[r2SCAN+rVV10] hexagonal Cr2AlC (0001)/cubic Ca3SnO (110) junction: shortest nearest-neighbour distance across the interface = 2.65 angstrom, interfacial dipole energy = 2.64 eV
[r2SCAN+rVV10] P63/mmc TiSe(10-10) on Fm-3m YN(100): shortest nearest-neighbour distance across the interface = 2.88 angstrom, interfacial dipole energy = 0.60 eV
[r2SCAN+rVV10] Fm-3m Al(100) on P-62m TaN(11-20): shortest nearest-neighbour distance across the interface = 1.91 angstrom
[r2SCAN+rVV10] tetragonal BaNb7O9 (001)/orthorhombic Sb2Se3 (100) junction: shortest nearest-neighbour distance across the interface = 3.11 angstrom, interfacial dipole energy = -2.99 eV
[r2SCAN+rVV10] cubic Pd13Te3 (100)/rhombohedral AgInO2 (01-12) junction: shortest nearest-neighbour distance across the interface = 2.14 angstrom, interfacial dipole energy = -0.21 eV
[r2SCAN+rVV10] tetragonal ZrAl3 (001)/rhombohedral MgAl2Se4 (0001) junction: shortest nearest-neighbour distance across the interface = 3.09 angstrom, interfacial dipole energy = 0.50 eV
[r2SCAN+rVV10] hexagonal Ru (10-11)/hexagonal SrTa4O11 (10-12) junction: shortest nearest-neighbour distance across the interface = 1.98 angstrom
[r2SCAN+rVV10] P6/mmm YSi2(10-10) on I4/mmm Bi2O2Se(103): shortest nearest-neighbour distance across the interface = 1.65 angstrom, interfacial dipole energy = 0.06 eV